DFT results

crystal  case  theory  R(Hf-O) in the transition-state geometry, new bond [Å]  R(H-O) in the transition-state geometry, new bond [Å]  R(H-N) in the transition-state geometry, new bond [Å]  transition-state interatomic distance of the O–H bond broken in the reaction, smaller of two values [Å]  transition-state interatomic distance of the O–H bond broken in the reaction, larger of two values [Å]  transition-state interatomic distance of the Hf–N bond broken in the reaction [Å]
α-cristobalite SiO2(101) with 4.9 Q3 silanols (single Si-OH) per nm²  reaction O-Hf(C5H5)(NMe2)2* + H2O2 → O-Hf(C5H5)(NMe2)(OOH)* + HNMe2 (co-reactant's ligand exchange; following O-H* + HfCp(NMe2)3 → O-Hf(C5H5)(NMe2)2* + HNMe2; the grafted Hf is bonded to one O of the surface), 1.63 nm² cell  r2SCAN+rVV10  2.39  1.62  1.47  1.00  1.09  2.16